{"formula": "initially bare diamond(100), with symmetric dimers (2×1), then modified (added F: 4.0 per nm²)", "case": "recoil ejection of F from the surface, outermost F atom with 1 F-C bond to the surface, recoil along the outward surface normal, 1.01 nm² cell, 0 K", "xc": "r2SCAN molecular dynamics", "remark": "this method missed its lab check on differences between elements' cohesive energies", "threshold recoil energy Eth [eV]": 5.57, "ratio of threshold recoil energy to frozen-atom removal energy": 1.11}
{"formula": "(100) germanium substrate, originally bare with buckled dimers in a p(2×2) pattern, that has taken up 6.3 × 10¹⁴ Cl atoms cm⁻²", "case": "recoil ejection of GeCl from the surface, whole GeCl group kicked along the outward surface normal, 3 Ge–Ge bonds to the surface, group's Ge atom 2.03 Å below the topmost atom, 1.28 nm² cell, 0 K", "xc": "r2SCAN molecular dynamics", "remark": "this method missed its lab check on differences between elements' cohesive energies; the threshold for a recoil of one of its atoms alone could be quite different", "threshold recoil energy Eth [eV]": 6.34, "ratio of threshold recoil energy to frozen-atom removal energy": 1.32}
{"formula": "initially bare Mo(110), then modified (added Br: 3.6 per nm²)", "case": "recoil ejection of MoBr from the surface, kick along the outward normal to the group MoBr as a whole with ligands that it shared with its neighbours, which has 10 Mo-Mo and 2 Br-Mo bonds to the surface and whose Mo lies 2.07 Å below the highest atom, 0.84 nm² cell at 0 K", "xc": "r2SCAN molecular dynamics", "remark": "this method missed its lab check on differences between elements' cohesive energies; the threshold for a recoil of one of its atoms alone could be quite different", "threshold recoil energy Eth [eV]": 9.49, "ratio of threshold recoil energy to frozen-atom removal energy": 1.14}
{"formula": "fluorinated α-Al2O3(0001), with 15.3 bridging F per nm²", "case": "recoil ejection of O from the surface, kick 25° from the outward normal at a random open azimuth to the O atom, which has 4 O-Al bonds to the surface and lies 2.07 Å below the highest atom, 1.37 nm² cell at 0 K", "xc": "r2SCAN molecular dynamics", "remark": "not checked against measurements; it probably has to squeeze past another atom", "threshold recoil energy Eth [eV]": 20.0, "ratio of threshold recoil energy to frozen-atom removal energy": 1.92}